First-principles data

Bi2InSe4Cl in C2/m was studied in r²SCAN (remark: doubtful: it relaxed to a cell whose proportions differ from the given one's by over 8%), where its shear modulus (Hill average) equals 15.90 GPa, its Young's modulus (Hill average) equals 39.84 GPa, its Poisson's ratio (Hill average) equals 0.253, its longitudinal speed of sound in a polycrystal equals 2.699 km/s and its transverse speed of sound in a polycrystal equals 1.552 km/s.

YCrPt6 in P4/mmm was studied in PET-OMat-S (machine-learned potential), where its shear modulus (Hill average) equals 72.58 GPa, its Young's modulus (Hill average) equals 191.4 GPa, its elastic constant C11 equals 239.6 GPa, its elastic constant C12 equals 150.9 GPa, its elastic constant C13 equals 137.9 GPa and its elastic constant C33 equals 249.1 GPa.

orthorhombic SnMnSb2O8 in #65 was studied in SevenNet-l3i5 (machine-learned potential) (remark: not the ground state), where its shear modulus (Hill average) equals 72.81 GPa, its Young's modulus (Hill average) equals 189.4 GPa, its Poisson's ratio (Hill average) equals 0.301, its longitudinal speed of sound in a polycrystal equals 6.488 km/s, its transverse speed of sound in a polycrystal equals 3.464 km/s and its elastic Debye temperature equals 497.3 K.

Within MACE-MPA-0 (machine-learned potential), MgSn2Se3 in C2/c is found to have a shear modulus (Hill average) of 20.21 GPa, a Young's modulus (Hill average) of 52.97 GPa, a highest zone-centre vibration of the computed cell of 187.3 cm⁻¹, an energy relative to the Immm order of 2.949 meV/atom, a Poisson's ratio (Hill average) of 0.311 and a longitudinal speed of sound in a polycrystal of 3.707 km/s.

Within PET-OMat-S (machine-learned potential), monoclinic Pt2SnHfS8 in #12 is found to have a shear modulus (Hill average) of 26.83 GPa, a Young's modulus (Hill average) of 66.39 GPa, a Poisson's ratio (Hill average) of 0.237, a longitudinal speed of sound in a polycrystal of 3.638 km/s, a transverse speed of sound in a polycrystal of 2.135 km/s and an elastic Debye temperature of 250.8 K.

tetragonal ZnPd5Sb in #123 was studied in PET-OMAD-S (machine-learned potential), where its shear modulus (Hill average) equals 53.91 GPa, its Young's modulus (Hill average) equals 145.2 GPa, its elastic constant C11 equals 204.4 GPa, its elastic constant C12 equals 115.6 GPa, its elastic constant C13 equals 144.9 GPa and its elastic constant C33 equals 203.8 GPa.

Within SevenNet-0 (machine-learned potential), orthorhombic Sr5SSe4 in #71 is found to have a shear modulus (Hill average) of 22.61 GPa, a Young's modulus (Hill average) of 57.60 GPa, a Poisson's ratio (Hill average) of 0.274, a longitudinal speed of sound in a polycrystal of 4.124 km/s, a transverse speed of sound in a polycrystal of 2.303 km/s and an elastic Debye temperature of 244.0 K.

rock-salt InN in #225 (on the lattice of HfN) was studied in r²SCAN, where its shear modulus (Hill average) equals 145.4 GPa, its Young's modulus (Hill average) equals 373.3 GPa, its elastic constant C11 equals 476.9 GPa, its elastic constant C12 equals 192.0 GPa and its elastic constant C44 equals 147.5 GPa.